Computed values

Compound	Symmetry	Case	Theory	Remark	Result
α-cristobalite SiO2(101) at a hydroxyl coverage of 4.9 nm⁻² (one OH per silanol Si)	-	reaction O-Al(iBu)2* + NH3 → O-Al(iBu)(NH2)* + isobutane (co-reactant's ligand exchange; following O-H* + Al(iBu)3 → O-Al(iBu)2* + isobutane; the grafted Al is bonded to one O and one OH of the surface), 1.63 nm² supercell	rev-vdW-DF2//r²SCAN+rVV10	r2SCAN+rVV10 missed its lab check on barriers; a barrierless path may exist	activation barrier (from the adsorbed state) 0.85 eV; transition-state energy (relative to the separated reactants) -0.23 eV; reverse barrier (from the adsorbed products) 0.46 eV
vacancy on the P site near the interface of Al2O3 and In-terminated InP (001)	-	4.9 Å into the InP from interface 2, the lower cation-terminated (001) face of InP against Al2O3, at a site bonded to 4 In	HISS	one site in one model; the same calculation in HSE06 missed its lab check	effective correlation energy U (charge +2) -0.28 eV; effective correlation energy U (charge +1) 1.02 eV; effective correlation energy U (charge 0) -0.13 eV
Ta(NMe2)5 adsorbed on hydroxylated wurtzite ZnO(0001), with 5.6 bridging OH per nm²	-	molecular adsorption, coverage 0.92 nm⁻²	RPBE-D3//r²SCAN+rVV10	not checked against measurements; the slab has an unscreened polarization field; a bond of the surface opens	adsorption energy (negative if bound) -2.26 eV
amorphous indium-zinc oxide (5:1 In:Zn)	-	O atom (bonded to 3 In at 2.04 to 2.09 Å), quenched sample no. 5, free of defects	LAK on r²SCAN geometries	such values missed their lab check; a learned potential made the glass	quadrupole coupling C_Q of ¹⁷O 4.80 MHz
Ru(CH3)Cp(CO)2 adsorbed on Ru(0001) precovered with 10.1 H per nm²	-	surface cell area 1.59 nm²	optB88-vdW//rev-vdW-DF2	the same calculation in rev-vdW-DF2 missed its lab check on clean surfaces; it may split as it lands; the search may have missed a lower arrangement of the layer	change in adsorption energy from the clean surface (positive if weaker) 0.30 eV
conversion of surface-bound NH3 to surface-bound NH2 and one H adatom on Mo(110) with acac preadsorbed at an areal density of 1.7 nm⁻²	-	1.75 nm² cell, acac: acetylacetonate	rev-vdW-DF2	this method missed its lab check on clean surfaces' barriers; the search may have missed a lower arrangement of the layer; any barrier to entering the layer is left out	energy of the transition state relative to the gas-phase reactant -0.24 eV
Ni(CO)4(ads) → Ni(CO)3(ads) + CO(ads) on NiSi2(111) (Si termination, H precoverage 5.2 nm⁻²)	-	surface cell area 1.15 nm²	r²SCAN+rVV10//rev-vdW-DF2	the same calculation in rev-vdW-DF2 missed its lab check on clean surfaces' barriers; an adsorbed state may be short-lived	activation barrier from the adsorbed reactant 0.24 eV
a regular Ge-Ge bond near the interface of GeO2 on Ge(001)	-	0.8 Å into the Ge from interface 2, at a site bonded to 3 Ge + 1 O	TASK	one site in one model; shallow levels aren't counted	stable charge across the gap of Ge 0.00 e
aqueous conversion of [Ba(C2H5O7P2)(H2O)6]⁻ (tricapped trigonal prismatic, singlet, ligand bound by 3 phosphoryl O, protonated at alcohol O and phosphoryl O) to [Ba(C2H5O7P2)(H2O)4]⁻ (pentagonal bipyramidal, singlet, ligand bound by 3 phosphoryl O, protonated at alcohol O and phosphoryl O)	-	balanced by liquid water; ligand, in any protonation state: 1-hydroxyethane-1,1-diphosphonate	ωB97M-V/SMD//B3LYP-D4 with 12 explicit outer waters and a learned potential's vibrations	not checked against measurements; unsure by about 10 kJ/mol	standard Gibbs energy change at 25 °C 15.0 kJ/mol
CaO	Fm-3m	in shear on (001) along [110], other stresses relaxed	PBEsol	not checked against measurements	engineering shear strain at the peak stress 28 %
2H-MoS2	P63/mmc, #194	O_{S} defect, 2H polytype, at the measured lattice, charge 0, C3v symmetry, local vibrational mode: the 2nd highest of 3, 2-fold degenerate	r²SCAN	may lie within the host's longitudinal optical band	share of the mode's kinetic energy (on the defect's O) 0.86; share of the mode's kinetic energy (on a Mo 2.06 Å from the defect's O, the highest in share of 3 such) 0.04; share of the mode's kinetic energy (on a Mo 2.06 Å from the defect's O, the 2nd highest in share of 3 such) 0.04; share of the mode's kinetic energy (on a Mo 2.06 Å from the defect's O, the 3rd highest in share of 3 such) 0.04
amorphous In-Ga oxide (In:Ga = 1:5)	-	Ga atom (bonded to 5 O; 3.97 Å from the defect) at an O vacancy with one H 2.8 Å away (charge -1; as H on metal; the missing O was bonded to 3 Ga; the metals nearest to the vacant site are Ga at 1.5 Å, Ga at 1.7 Å, Ga at 2.2 Å, Ga at 3.2 Å and Ga at 3.3 Å)	r²SCAN	such values missed their lab check; a learned potential made the glass; metals trap two of the electrons, and in HSE06 such forms are almost never as stable as charge +1	quadrupole coupling C_Q of ⁷¹Ga 13.0 MHz; field-gradient asymmetry η 0.42
NTa2	P-31m, #162	vacancy-mediated migration of vanadium, substituting for Ta, as a complex with a vacant Ta site	r²SCAN	-	Bader charge of V (in the lowest state) 0.91 e; magnetic moment of V (in the lowest state) 0 μB; relaxation volume (in the lowest state) -7.8 Å³; shortest V-N distance (in the lowest state) 2.07 Å
H_i in a-In-Ga-O (In:Ga = 2:1)	-	average over samples	DD-PBE0 + transition-state theory with r²SCAN prefactors	a learned potential made the glass; the activation energy is too high, to judge by measurements	log10 of the defect's diffusivity in cm²/s (at 100 °C, Fermi level at the conduction band minimum, with trapping at charge -1) -18.6
2H-Se2W	P63/mmc, #194	Cl_{Se}-O_{Se} pair, 2H polytype, at the measured lattice, charge +1, C3v symmetry, local vibrational mode: the 2nd highest of 4, 2-fold degenerate	PBEsol	-	harmonic wavenumber 499 cm-1
planar-constrained hexagonal h-GaN with 4.17% of the cations replaced by Be and 4.17% by Si	-	σ = 0, single SQS configuration, Ga44Be2Si2N48	r²SCAN+rVV10	-	effective coordination number of N 3.4; mean bond length of N 1.906 Å
hydroxylated anatase TiO2(001) surface (4.7 terminal OH/nm²)	-	Si atom (in C7H18NSi, which has no bond to the surface; bonded to N and 3 C) of reacted trimethyl(pyrrolidino)silane (turned into C7H18NSi (with H from the slab, with no bond to the surface)), coverage 0.78 × 10¹⁴ cm⁻²	HSE06 ΔSCF on r²SCAN+rVV10 geometries	its lab check passed, but had no case like this; the real surface's full reconstruction is left out; other products may be lower	core-level Si 2p3/2 binding energy (from the vacuum level of the adsorbate-free surface, calibrated to one measured line) 107.37 eV
non-crystalline In2O3	-	In atom (with a share of the trapped electrons; neighbours O at 2.13, 2.23, 2.27 and 2.31 Å; nearest metal In at 2.85 Å; 1.89 Å from the defect) at an O vacancy holding one H (charge -1; as H on metal; the missing O was bonded to 3 In; nearest metals In at 1.7 Å, In at 1.9 Å, In at 2.2 Å, In at 3.3 Å and In at 3.7 Å)	r²SCAN	not checked against measurements; a learned potential made the glass; the structure isn't a minimum in HSE06; it may ionize in a larger cell; metals trap two of the electrons, and in HSE06 such forms are almost never as stable as charge +1; without the cell's charged background, about 0.2 eV higher per unit of positive charge; with the core hole its sign may differ	initial-state In 1s binding-energy shift (relative to its element's mean in the defect-free film) 0.39 eV; initial-state In 1s binding-energy shift (relative to the same atom without the defect) 0.21 eV
pristine copper (111) substrate	-	C atom (bonded to 2 H and 2 C; one of 4 alike) of intact adsorbed HexSH, coverage 0.67 × 10¹⁴ cm⁻²	RPBE ΔSCF on r²SCAN+rVV10 geometries	its lab check passed, but had no case like this	core-level C 1s binding energy (from the Fermi level, calibrated to one measured line) 284.58 eV
a shorted capacitor of tetragonal (P4mm) PbTiO3 (001) between Ru(0001) electrodes	-	11 cation planes thick, ending in TiO2, hcp Ru strained to fit the film, abrupt single-domain model	PBEsol with a finer k-mesh on r²SCAN+rVV10 geometries	the same calculation in HSE06 missed its lab check; a band edge is near the Fermi level in r2SCAN+rVV10, so carriers may spill into the film; electrons in the film probably pin an interface's barrier	electron barrier (interface that the polarization points away from) 0.15 eV; electron barrier (interface that the polarization points toward) 0.03 eV; hole barrier (interface that the polarization points away from) 1.54 eV; hole barrier (interface that the polarization points toward) 1.66 eV
the reaction CH3C(CH)C(CH2)CH3* → CH3C(CH)C(CH)CH3* + H* on Al/Ru-terminated RuAl(110)	-	-	harmonic transition-state theory on rev-vdW-DF2	this method missed its lab check on barriers	log10 of the forward rate constant in s⁻¹ (200 °C) 9.7; log10 of the forward rate constant in s⁻¹ (300 °C) 10.3; log10 of the forward rate constant in s⁻¹ (400 °C) 10.7; log10 of the backward rate constant in s⁻¹ (300 °C, per site at unit coverages) 5.8
the reaction Ir(EtCp)(chd)* → Ir(chd)* + (EtCp)* on Ir(111) precovered with 5.6 CO per nm²	-	1.61 nm² cell, chd: 1,3-cyclohexadiene	r²SCAN+rVV10//rev-vdW-DF2	the same calculation in rev-vdW-DF2 missed its lab check on clean surfaces' barriers; DFT didn't follow the whole path; the saddle is mainly another motion than the bond's breaking	activation barrier from the adsorbed reactant 0.33 eV
Fe	Im-3m, #229	Cl bound to a monovacancy, ferromagnetic state, Cl–Fe coordination number 14	PBEsol on rescaled RPBE geometries	not checked against measurements; the small cell strains the interstitial, raising its energy	binding energy of interstitial Cl to the vacancy (positive if they attract, without zero-point energy) 4.75 eV; binding energy of interstitial Cl to the vacancy (positive if they attract, with zero-point energy from RPBE) 4.81 eV
wurtzite AlN	P63mc	O on N's site next to Zr on Al's site, charge +1, spin 1/2, about Cs symmetry, nucleus: Al with 4 N at 1.86 to 1.93 Å, 2.95 Å from the atom with the most spin, mean of 2 alike	DD-PBE0 on HSE06 geometries	the isotropic part lacks core polarization	isotropic ²⁷Al hyperfine coupling a 6.22 MHz; axial ²⁷Al hyperfine coupling b (A∥ = a + 2b) -0.45 MHz